First-principles data

1. OH-terminated amorphous SiO2 (4.1 OH nm⁻²), WCl5 adsorbed, 1.45 nm² cell, gas at 10 Pa: transition-state theory on rev-vdW-DF2//r²SCAN+rVV10 (remark: not checked against measurements; one patch of a glass that a learned potential made; the slab has a lower form) log10 of the equilibrium fractional coverage by the intact molecule at 250 °C, ignoring reactions -5.2
2. bare W(110) slab, (cyclopentadienyl)tris(dimethylamido)hafnium adsorbed on a full inhibitor layer of trimethoxy(propyl)silane (bound by Si(nPr)(OMe)3 → SiC5H13O2* + CH2O* + ½ H2; 2.0 per nm²), less one molecule per cell,, 1.48 nm² cell, gas at 10 Pa: transition-state theory on rev-vdW-DF2//r²SCAN+rVV10 (remark: not checked against measurements; the reference layer relaxed to a lower form; with estimated vibrations) log10 of the equilibrium fractional coverage by the intact molecule at 250 °C, ignoring reactions -4.2
3. a-Si3N4 slab terminated by NH2 (4.3 nm⁻²) and NH (4.3 nm⁻²), bis(tert-butylimido)bis(dimethylamido)molybdenum adsorbed on a full inhibitor layer of acetylacetone (enol) (bound by Hacac + NH2* → C5H7O2* + NH3; 3.4 per nm²), 1.16 nm² cell, gas at 10 Pa: transition-state theory on ωB97M-V//r²SCAN+rVV10 (remark: not checked against measurements; crowded by its periodic images; one patch of a glass that a learned potential made; the slab has a lower form; with estimated vibrations) log10 of the equilibrium fractional coverage by the intact molecule at 250 °C, ignoring reactions -7.3
4. OH-terminated amorphous Al2O3 (7.2 OH nm⁻²), MoO2Br2 adsorbed on a full inhibitor layer of acetic acid (bound by AcOH + OH* → C2H3O2* + H2O; 5.4 per nm²), 1.11 nm² cell, gas at 10 Pa: transition-state theory on r²SCAN+rVV10 (remark: not checked against measurements; one patch of a glass that a learned potential made; the reference layer relaxed to a lower form; the slab has a lower form; with estimated vibrations) log10 of the equilibrium fractional coverage by the intact molecule at 400 °C, ignoring reactions -6.4
5. bare Cu(111), (cyclopentadienyl)tris(dimethylamido)hafnium adsorbed on a full inhibitor layer of acetylacetone (enol) (bound by Hacac → C5H7O2* + ½ H2; 2.7 per nm²), 1.48 nm² cell, gas at 10 Pa: transition-state theory on optB88-vdW//r²SCAN+rVV10 (remark: not checked against measurements; the inhibitors move aside, over an unknown barrier; with estimated vibrations) log10 of the equilibrium fractional coverage by the intact molecule at 250 °C, ignoring reactions -6.3
6. bare Pt(111) slab, HfCl4 adsorbed on a full inhibitor layer of aniline (bound by aniline → aniline*; 1.8 per nm²), 1.67 nm² cell, gas at 10 Pa: transition-state theory on r²SCAN+rVV10 (remark: not checked against measurements; it binds more strongly between the inhibitors; rates may be too high at low temperature; with estimated vibrations) log10 of the equilibrium fractional coverage by the intact molecule at 250 °C, ignoring reactions -0.6
7. TiN(111) terminated by a full O overlayer where the next N plane would sit, with one H per three O, trichloro(cyclopentadienyl)hafnium adsorbed, 0.93 nm² cell, gas at 10 Pa: transition-state theory on optB88-vdW//r²SCAN+rVV10 (remark: not checked against measurements) log10 of the equilibrium fractional coverage by the intact molecule at 250 °C, ignoring reactions -5.0
8. bare Ru(0001) slab, NH3 adsorbed on a full inhibitor layer of bis(dimethylamino)dimethylsilane (bound by SiMe2(NMe2)2 → SiC6H17N2* + ½ H2; 1.9 per nm²), 1.57 nm² cell, gas at 10 Pa: transition-state theory on rev-vdW-DF2//r²SCAN+rVV10 (remark: r2SCAN+rVV10 missed its lab check on layers' densities and losses; the reference surface relaxed to a lower form) log10 of the equilibrium fractional coverage by the intact molecule at 250 °C, ignoring reactions -8.6
9. bare TiSi2 (C54) (001), HfCl4 adsorbed on a full inhibitor layer of trimethoxy(propyl)silane (bound by Si(nPr)(OMe)3 → SiC5H13O2* + CH3O*; 1.3 per nm²), 1.57 nm² cell, gas at 10 Pa: transition-state theory on optB88-vdW//r²SCAN+rVV10 (remark: not checked against measurements; the slab has a lower form; with estimated vibrations) log10 of the equilibrium fractional coverage by the intact molecule at 250 °C, ignoring reactions -1.1
10. bare Mo(110) slab, HfCl4 adsorbed on a full inhibitor layer of butanal (bound by butanal → C4H7O* + ½ H2; 5.9 per nm²), 1.54 nm² cell, gas at 10 Pa: transition-state theory on optB88-vdW//r²SCAN+rVV10 (remark: not checked against measurements; with estimated vibrations) log10 of the equilibrium fractional coverage by the intact molecule at 250 °C, ignoring reactions -7.6
11. OH-terminated amorphous HfO2 (6.7 OH nm⁻²), tricarbonyl(trimethylenemethane)ruthenium adsorbed on a full inhibitor layer of (dimethylamino)trimethylsilane (bound by SiMe3(NMe2) + H* → SiC3H9* + C2H7N; 2.5 per nm²), 1.19 nm² cell, gas at 10 Pa: transition-state theory on HSE06-D3(BJ)//r²SCAN+rVV10 (remark: not checked against measurements; one patch of a glass that a learned potential made; with estimated vibrations) log10 of the equilibrium fractional coverage by the intact molecule at 250 °C, ignoring reactions -7.0
12. model of the native oxide film on cobalt, wurtzite CoO(0001) with bridging OH at a surface density of 5.7 nm⁻², MoCl5 adsorbed on a full inhibitor layer of butanethiol (bound by BuSH + OH* → C4H9S* + H2O; 5.7 per nm²), less one molecule per cell,, 1.40 nm² cell, gas at 10 Pa: transition-state theory on r²SCAN+rVV10 (remark: not checked against measurements; it binds more strongly between the inhibitors; its electronic state is in doubt; rates may be too high at low temperature; the adsorbed precursor has a lower state, perhaps behind a barrier; the adsorbed precursor is ionized, so this holds only at about one per cell; with estimated vibrations) log10 of the equilibrium fractional coverage by the intact molecule at 400 °C, ignoring reactions -5.3
13. amorphous TiO2 with 4.1 OH per nm², H2O adsorbed on a full inhibitor layer of butanethiol (bound by BuSH + OH* → C4H9S* + H2O; 2.7 per nm²), 1.46 nm² cell, gas at 10 Pa: transition-state theory on HSE06-D3(BJ)//r²SCAN+rVV10 (remark: r2SCAN+rVV10 missed its lab check on layers' densities and losses; one patch of a glass that a learned potential made) log10 of the equilibrium fractional coverage by the intact molecule at 250 °C, ignoring reactions -5.2
14. monoclinic ZrO2(-111), hydroxylated (4.5 bridging OH per nm²), bis(dimethylamino)dimethylsilane adsorbed, 1.33 nm² cell, gas at 10 Pa: transition-state theory on ωB97M-V//r²SCAN+rVV10 (remark: not checked against measurements; includes a rearrangement of the surface) log10 of the equilibrium fractional coverage by the intact molecule at 250 °C, ignoring reactions -1.4
15. amorphous Ta2O5 with 4.7 OH per nm², 3-hexyne adsorbed, 1.27 nm² cell, gas at 10 Pa: transition-state theory on ωB97M-V//r²SCAN+rVV10 (remark: not checked against measurements; one patch of a glass that a learned potential made; the slab has a lower form) log10 of the equilibrium fractional coverage by the intact molecule at 250 °C, ignoring reactions -4.2